Calculations on Hf incorporated on the W sublattice (HfW) (site 2 of 3) in intermetallic NbW₆Mo [Cmmm] (1 in 24) with optB88-vdW (remark: doubtful: it includes the strain energy of another functional's geometry) yield a substitution energy E_sub of -0.05 eV.